Calculated properties

When Nb₂Y₃La₃O₁₄ (space group No. 5) is calculated with GGA-PBE (remark: doubtful), the CBM effective mass is 1.64 m_e.

We ran rev-vdW-DF2 on a 2D slab of Pt₂TiS₂Se₄ (space group No. 8) (1 layer) and found that its CBM effective mass is 0.83 m_e.

When BiSnSbTe₄ (space group No. 160) is calculated with r2SCAN+rVV10, the CBM effective mass is 0.15 m_e.

We ran GGA-PBEsol on Nb₂Ta₂Sr₂Ba₃O₁₅ (space group No. 156) and found that its CBM effective mass is 0.78 m_e.

We ran PBE+D3(BJ) on a 2D slab of BiSbSTe₂ (space group No. 160) (2 layers) and found that its CBM effective mass is 0.09 m_e.

We ran revPBE on a 2D slab of MoWSe₂Te₂ and found that its CBM effective mass is 0.47 m_e.

We ran GGA-PBE on YNbO4 (space group P21) and found that its CBM effective mass is 1.97 m_e.

We ran GGA-PBEsol on Zn₂MgCdTe₄ (space group No. 6) and found that its CBM effective mass is 0.10 m_e.

When Ga4Lu3InO12 (space group R3) is calculated with r²SCAN, the CBM effective mass is 0.31 m_e.

When gallium monoselenide (space group No. 12) is calculated with LDA, the CBM effective mass is 0.27 m_e. In experiments on GaSe (phase not stated), the electron mass is 0.17 m_e (in the basal plane, direct-gap conduction band minimum).

We ran rSCAN on GaScGeSiO₇ (space group No. 1) and found that its CBM effective mass is 0.46 m_e.

When a 2D slab of BiScSb₂Te₆ (space group No. 8) (2 layers) is calculated with rVV10 (remark: doubtful), the CBM effective mass is 0.18 m_e.

We ran rev-vdW-DF2 on a sheet of alpha-PtO2 (space group P-3m1) (2 layers) and found that its CBM effective mass is 1.10 m_e.

We ran GGA-PBEsol on TiGeSi₂N₄O₂ (space group No. 1) and found that its CBM effective mass is 1.90 m_e.

We ran r²SCAN on Zn₂Mg₂Si₄P₃N₅ (space group No. 1) and found that its CBM effective mass is 0.58 m_e.

We ran r²SCAN on ScInGa2O6 (space group R3) and found that its CBM effective mass is 0.31 m_e.

We ran r²SCAN on AlGa₃InBP₆ (space group No. 1) and found that its CBM effective mass is 0.37 m_e.

We ran GLLB-SC on a 2D slab of Ga₈TeSe₃S₄ and found that its CBM effective mass is 0.35 m_e.

We ran LDA on AlScInYN₄ (space group No. 8) and found that its CBM effective mass is 0.27 m_e.

We ran r²SCAN on NbTaLiNaO₆ (space group No. 146) and found that its CBM effective mass is 1.25 m_e.

When Sb2S3 (space group R-3m) is calculated with r2SCAN+D3(BJ), the CBM effective mass is 0.22 m_e.

We ran GLLB-SC on ZnMgF₄ (space group No. 109) and found that its CBM effective mass is 0.59 m_e.

We ran LDA on a 2D slab of gallium monotelluride (space group No. 160) (2 layers) and found that its CBM effective mass is 0.25 m_e.

When a 2D slab of Sb₄SSe₃Te₂ (space group No. 8) (1 layer) is calculated with rev-vdW-DF2 (remark: doubtful), the CBM effective mass is 0.11 m_e.

When Al₅InN₆ (space group No. 12) is calculated with GGA-PBEsol (remark: doubtful), the CBM effective mass is 0.39 m_e.

When Pb₄SSeTe₂ (space group No. 12) is calculated with GGA-PBEsol (remark: doubtful), the CBM effective mass is 0.12 m_e.

When CsRbSBr3I3 (space group R3m) is calculated with r²SCAN (remark: doubtful), the CBM effective mass is 0.30 m_e.

When ZrHfGe₂O₈ (space group No. 119) is calculated with RPBE, the CBM effective mass is 0.47 m_e.

When Na₄Br₃F (space group No. 221) is calculated with vdW-DF-cx, the CBM effective mass is 0.37 m_e.

We ran mBJ on Zn₂Mg₃Cd₃S₅Se₃ (space group No. 8) and found that its CBM effective mass is 0.27 m_e.

When LiNbO3-type magnesium metasilicate is calculated with GGA-PBEsol, the CBM effective mass is 0.43 m_e.

We ran GGA-PBEsol on AlInPSb (space group Cm) and found that its CBM effective mass is 0.06 m_e.